Calculated properties

## short-circuited Rh(111)/Hf0.5Zr0.5O2(001)/Rh(111) capacitor with a polar Pca2_1 film, film thickness 8 cation planes, chemically ordered alloy, face-centered cubic rhodium strained in-plane to match the film, atomically sharp interfaces, single-domain state, P measured from cubic fluorite
PBEsol on r²SCAN+rVV10 geometries results
remark: the same calculation in r2SCAN+rVV10 missed its lab check; the electrode is strained by up to 5.4%; includes any change in the interface's bonding
Δφ_Bn on switching P from pointing toward the electrode to pointing away from it: -0.23 eV

## t-KNbO3(001) (space group P4mm) between Ir-terminated IrAl(001) electrodes in short circuit, KO-terminated film of 17 cation planes, IrAl electrodes (CsCl structure) coherently strained to the film, sharp interfaces, monodomain
TASK on r²SCAN+rVV10 geometries results
remark: the same calculation in r2SCAN+rVV10 missed its lab check; the electrode is strained by up to 6.1%; sensitive to the k-mesh; carriers spilled into the film in r2SCAN+rVV10, so barriers and fields reflect a pinned band edge, not the interface; includes any change in the interface's bonding
Δφ_Bn on switching P from pointing toward the electrode to pointing away from it: 0.95 eV

## short-circuited NbN(111)/Al0.75Y0.25N(0001)/NbN(111) capacitor with a wurtzite film and Nb-terminated electrodes, 8 cation layers thick, ordered alloy with minority cations in zigzag chains, rock-salt NbN strained to match the film, abrupt interfaces, single domain
PBEsol on r²SCAN+rVV10 geometries results
remark: the same calculation in r2SCAN+rVV10 missed its lab check; the electrode is strained by up to 7.4%; an electrode reconstructed; includes any change in the interface's bonding
Δφ_Bn on switching P from pointing toward the electrode to pointing away from it: -0.27 eV

## short-circuited capacitor of tetragonal P4mm BaTiO3(001) with TiC(001) electrodes, 16 cation planes thick, ending in TiO2 below and BaO above, rock-salt TiC strained to fit the film, abrupt single-domain model, at the top electrode
r²SCAN+rVV10 results
remark: this method missed its lab check; the electrode is strained by up to 8.2%; sensitive to the k-mesh; carriers spilled into the film in r2SCAN+rVV10, so barriers and fields reflect a pinned band edge, not the interface; includes any change in the interface's bonding
Δφ_Bn on switching P from pointing toward the electrode to pointing away from it: -0.51 eV
n-type Schottky barrier shift for P away from the electrode relative to P toward it, rescaled to a thick ferroelectric layer: -0.56 eV
effective electrode screening length (λ_eff): -0.072 Å

## short-circuited thin-film capacitor of (001)-oriented P4mm BaTiO3 contacted by the SrO planes of two SrRuO3(001) electrodes, 17 cation planes thick, ending in TiO2, cubic perovskite SrRuO3 strained to fit the film, abrupt single-domain model, with Zr in place of all the outermost cations at its top interface, at the top electrode
spin-polarized r²SCAN+rVV10 on geometries relaxed without spin results
remark: the same calculation in r2SCAN+rVV10 missed its lab check; a band edge is near the Fermi level in r2SCAN+rVV10, so carriers may spill into the film; includes any change in the interface's bonding
Δφ_Bn on switching P from pointing toward the electrode to pointing away from it: 0.23 eV

## metal-ferroelectric-metal stack of (001)-oriented P4mm BaTiO3 and Pt(001) electrodes at zero bias, 17-cation-layer film, TiO2 termination, biaxial epitaxial strain of -1%, fcc-Pt strained to the film lattice, abrupt monodomain model
LDA on r²SCAN+rVV10 geometries results
remark: the same calculation in r2SCAN+rVV10 missed its lab check; sensitive to the k-mesh; carriers spilled into the film in r2SCAN+rVV10, so barriers and fields reflect a pinned band edge, not the interface; includes any change in the interface's bonding
Δφ_Bn on switching P from pointing toward the electrode to pointing away from it: 0.64 eV

## short-circuited Ru(0001)/Hf0.5Zr0.5O2(111)/Ru(0001) capacitor with a polar Pca2_1 film, 6 cation planes thick, ordered alloy, hcp Ru strained to fit the film, abrupt single-domain model, polarization counted from cubic fluorite, with 1/2 O removed and 1/2 N added for each outermost cation at its top interface, at the bottom electrode
PBEsol on r²SCAN+rVV10 geometries results
remark: the same calculation in r2SCAN+rVV10 missed its lab check; includes any change in the interface's bonding
Δφ_Bn on switching P from pointing toward the electrode to pointing away from it: -0.24 eV

## wurtzite Al0.67Sc0.33N(0001) thin-film capacitor with its top and bottom Al(111) electrodes shorted together, 8 cation planes thick, ordered alloy with zigzag chains of the rarer cation, fcc Al strained to fit the film, abrupt single-domain model, with 2/3 N added for each outermost cation at its top interface, at the bottom electrode
TASK on r²SCAN+rVV10 geometries results
remark: the same calculation in r2SCAN+rVV10 missed its lab check; an electrode reconstructed; includes any change in the interface's bonding
Δφ_Bn on switching P from pointing toward the electrode to pointing away from it: -0.20 eV

## wurtzite ZnO(0001) thin-film capacitor with its top and bottom Al(111) electrodes shorted together, 8 cation planes thick, fcc Al strained to fit the film, single domain
r²SCAN+rVV10 results
remark: this method missed its lab check; an electrode reconstructed; an interface reacted; sensitive to the k-mesh; carriers spilled into the film in r2SCAN+rVV10, so barriers and fields reflect a pinned band edge, not the interface; includes any change in the interface's bonding
Δφ_Bn on switching P from pointing toward the electrode to pointing away from it: -0.13 eV
n-type Schottky barrier shift for P away from the electrode relative to P toward it, rescaled to a thick ferroelectric layer: -0.13 eV
effective electrode screening length (λ_eff): -0.007 Å

## a shorted capacitor of wurtzite AlN (0001) between Re(0001) electrodes, 8 cation planes thick, hcp Re strained to fit the film, abrupt single-domain model
RPBE on r²SCAN+rVV10 geometries results
remark: the same calculation in r2SCAN+rVV10 missed its lab check; includes any change in the interface's bonding
Δφ_Bn on switching P from pointing toward the electrode to pointing away from it: -0.27 eV

## short-circuited W(110)/Hf0.5Zr0.5O2(001)/W(110) capacitor with a polar Pca2_1 film, 8 cation planes thick, ordered alloy, bcc W strained to fit the film, abrupt single-domain model, polarization counted from cubic fluorite, with 1/2 O removed for each outermost cation at its top interface, at the top electrode
spin-polarized r²SCAN+rVV10 on geometries relaxed without spin results
remark: the same calculation in r2SCAN+rVV10 missed its lab check; includes any change in the interface's bonding
Δφ_Bn on switching P from pointing toward the electrode to pointing away from it: 0.55 eV

## orthorhombic (Pca2_1) ZrO2(001) ferroelectric capacitor with Ti-terminated TiN(111) electrodes at zero bias, 6 cation layers, rock-salt TiN strained to match the film, abrupt interfaces, single domain, polarization referenced to cubic fluorite
spin-polarized r²SCAN+rVV10 on geometries relaxed without spin results
remark: the same calculation in r2SCAN+rVV10 missed its lab check; the film is so thin that its interfaces distort its middle; includes any change in the interface's bonding
Δφ_Bn on switching P from pointing toward the electrode to pointing away from it: 0.24 eV

## t-BaTiO3(001) (space group P4mm) between Rh-terminated RhAl(001) electrodes in short circuit, BaO-terminated film of 17 cation planes, RhAl electrodes (CsCl structure) coherently strained to the film, sharp interfaces, monodomain
TASK on r²SCAN+rVV10 geometries results
remark: the same calculation in r2SCAN+rVV10 missed its lab check; the electrode is strained by up to 5.7%; includes any change in the interface's bonding
Δφ_Bn on switching P from pointing toward the electrode to pointing away from it: 0.06 eV

## wurtzite AlN(0001) thin-film capacitor with its top and bottom W(111) electrodes shorted together, single-domain film of 8 cation layers, sharp interfaces, bcc W electrodes strained to the film lattice
TASK on r²SCAN+rVV10 geometries results
remark: the same calculation in r2SCAN+rVV10 missed its lab check; includes any change in the interface's bonding
Δφ_Bn on switching P from pointing toward the electrode to pointing away from it: 0.29 eV

## a shorted capacitor of polar (Pca21) ZrO2 (111) between Ti(0001) electrodes, 6 cation planes thick, hcp Ti strained to fit the film, single domain, polarization counted from cubic fluorite
PBEsol with a finer k-mesh on r²SCAN+rVV10 geometries results
remark: the same calculation in r2SCAN+rVV10 missed its lab check; the electrode is strained by up to 7.4%; an electrode reconstructed; an interface reacted; includes any change in the interface's bonding
Δφ_Bn on switching P from pointing toward the electrode to pointing away from it: -0.08 eV

## orthorhombic (Pca2_1) HfO2(001) ferroelectric capacitor with Ti-terminated TiN(111) electrodes at zero bias, 8 cation layers, rock-salt TiN strained to match the film, abrupt interfaces, single domain, polarization referenced to cubic fluorite
LDA on r²SCAN+rVV10 geometries results
remark: the same calculation in r2SCAN+rVV10 missed its lab check; includes any change in the interface's bonding
Δφ_Bn on switching P from pointing toward the electrode to pointing away from it: -0.01 eV